Computed values

The (11-20) surface of RaGaAs in P3m1 (6.5 Å film) was studied in DFT (PBEsol), where its ionization potential equals 2.97 eV.